Simulation summary

[rev-vdW-DF2] MoCl5 adsorbed on Mo(110) with an Al precoverage of 14.3 nm⁻², in-plane cell area 1.12 nm² (remark: this method missed its lab check on clean surfaces; it may split as it lands): adsorption energy E_ads (negative = bound) = -4.27 eV
[hybrid DFT (HSE06)] β-Ga2O3 (C2/m), Ti on Ga's site next to interstitial O, charge 0, spin 1/2, on the Ga site with 6 O at a mean 2.00 Å, about C1 symmetry, nucleus: O with 3 Ga at 1.84 to 1.93 Å, 2.24 Å from the atom with the most spin (remark: this charge is never the stable one): oxygen-17 hyperfine interaction tensor eigenvalue closest to zero = -15.2 MHz, oxygen-17 hyperfine interaction tensor eigenvalue with the middle absolute value = -15.7 MHz, largest-magnitude principal value of the ¹⁷O hyperfine tensor = -64.4 MHz, core spin-polarisation contribution to A_iso(¹⁷O) = 13.4 MHz
[HISS] near-interface Ga vacancy, SiO2 on the polar faces of GaN, interface 1 between Ga-polar GaN (0001) and SiO2, 6.0 Å into the GaN, site with 4 N bonds, εF at VBM of GaN, α-Ga reference (remark: one site in one model; the defect moves or rebonds away from this site; not converged with the cell's size; an unsure charge correction; a hybrid's energy for a metal is a doubtful reference; not checked against measurements): E^f (q = +4) = 3.48 eV, E^f (q = +3) = 4.10 eV
[DFT (r2SCAN)] GaN (P63mc) with In on 6.25% of the Ga sites (2.7×10²¹ cm⁻³), periodic array of neutral dopants, at the undoped r2SCAN lattice, no spin-orbit coupling (remark: not checked against measurements): impurity potential seen by electrons 1.21 eV from EC at a crystal momentum transfer of 0.61 Å⁻¹ (rms matrix element × V_cell) = 38 eV Å³